| formula | space group | system | method | remark | result |
|---|---|---|---|---|---|
| silver zirconium fluoride (AgZrF6) | No. 2 | wavelength: 193 | HSE06 with independent particles | - | absorption coefficient α at λ = 193 nm from the HSE06 band structure 27.43 per μm; independent-particle optical dielectric constant from the HSE06 band structure 2.37; HSE06 Abbe number 27.0 |
| Li-Ba-Rh compound LiBa2Rh | No. 160 | - | r2SCAN+rVV10 | - | V/N 35.2 A^3/atom |
| strontium copper fluoride (Sr2CuF6) | No. 64 | - | r2SCAN+U | - | incompressibility 73 GPa |
| CrSCl | No. 59 | - | r2SCAN+rVV10 | the magnetic order is undecided | largest atomic magnetic moment 2.76 μB; magnetic polarization J 0.58 T; energy gain of the FM state over the most stable alternative spin configuration 0.0 meV per magnetic atom |
| Ta2O2(Se2O5)(SeO3)2 | No. 7 | - | r²SCAN | - | ε_elec from r2SCAN 4.30 |
| Ag2MgSiS4(001) slab | No. 121 | - | r2SCAN+rVV10 | - | E_vac − E_VBM 5.23 eV |
| barium zinc oxide (BaZn2O3) | No. 71 | - | ensemble Monte Carlo (on r2SCAN's valleys corrected by HSE06) | - | maximum of the electron velocity–field curve 1.96 10⁷ cm/s; field E at which electron vd reaches 90% of v_max 330 kV/cm; μe along the field (Monte Carlo) 120 cm²/Vs; ensemble-averaged electron energy at a field strength of 300 kV/cm 0.149 eV; electron ⟨v⟩ over the first 50 nm travelled at F = 300 kV/cm 1.59 10⁷ cm/s; drift velocity of electrons in an electric field of 300 kV/cm 1.65 10⁷ cm/s |
| magnesium molybdenum oxide (Mg3MoO6) | No. 146 | - | r²SCAN | - | V/N 10.5 A^3/atom |
| U2NiGe2 | C2/m | - | r²SCAN | - | modulus of rigidity (G) 63 GPa; modulus of elasticity in tension 156 GPa |
| mercury beryllium telluride (Hg2BeTe3) | No. 36 | (110) face | r²SCAN | - | surface energy per unit area 0.17 J/m² |
| PbNi2InO6 | R3 | - | r2SCAN, from the optical spectrum | - | plasma frequency of the conduction electrons 2.17 eV |
| chalcopyrite MgSnAs2 | - | - | HSEsol | - | V/N 27.0 A^3/atom |